DFT results

| compound | space group | case | measured | method | result |
|---|---|---|---|---|---|
| trisodium antimonate | I-43m | - | - | HSE06@PBE | calculated smallest direct gap 4.092 eV |
| magnesium cadmium zinc selenide MgCdZn₈Se₁₀ | P3m1 | (10-10)-plane biaxial strain: +1.5% | - | r²SCAN | calculated energy band gap 1.38 eV |
| lutetium(III) fluoride | P-3m1 | under uniaxial strain of -3.6% in the [0001] direction, other dimensions fixed | - | HSE06@PBE | calculated smallest direct gap 10.07 eV |
| GeO | - | sheet | - | TPSS | electron affinity 2.54 eV |
| TiO2(B) | C2/m | - | TiO2 (tetragonal (γ)): formation enthalpy -944 kJ/mol (298 K) | LDA | ΔE_f -3.40 eV/atom |
| AsSe₄V | P-6m2 | - | - | PBE+D3(BJ) | degree of spin polarisation around E_F -26.23 %; largest atomic spin magnetic moment 0.913 μ_B |
| vanadium bismuth antimonide V₆BiSb | P-6m2 | (11-20)-plane biaxial strain: +2% | - | PBE | V/N 16.4 Å³ per atom |
| WRe7 | Pmmm | +3% uniaxial strain along [100] | - | PBE | calculated energy band gap 0.00 eV |